[LDA] Y5S6 in C2/m, (010) surface, 5.8 Å film (remark: doubtful: it includes the strain energy of another functional's geometry): γ_surf = 1.76 J/m2
[r2SCAN] Cd1 F6 Ni1 Rb2 in Fm-3m, neutral Cu_i defect, periodic cell with 30 atoms (remark: not the ground state): net spin magnetisation per cell = 5 μB, maximum spin magnetic moment on a single atom = 1.720 μB
[rev-vdW-DF2] ordered Si2Se0.75S0.25 in Cm (remark: doubtful: it relaxed to a cell whose proportions differ from the given one's by over 8%): cell volume per atom = 22.5 Å³/atom
[r2SCAN+SOC] C4 Mo1 Nb6 Ta1 in P3m1, neutral Vac_Nb defect (site 5 of 6), periodic cell with 48 atoms: density of states within about 0.4 eV of the Fermi energy = 0.426 states/eV per atom